| Crystal | Case | Method | Remark | Lowest segregation energy, referenced to a substitutional site in bulk Mo (negative values favour segregation) [eV] |
|---|---|---|---|---|
| F at the Σ17 (530)[001] symmetric tilt grain boundary in bcc Mo | one solute atom per 0.87 nm² | r2SCAN | this method missed its lab check | -2.38 |